{"compound": "Ba3Ag4Al4", "space_group": "Cmcm, #63", "method": "r²SCAN", "Ba 5d PDOS at EF (states/eV/Ba atom)": 0.65, "Ag 4d PDOS at EF (states/eV/Ag atom)": 0.032, "Al 3p PDOS at EF (states/eV/Al atom)": 0.31}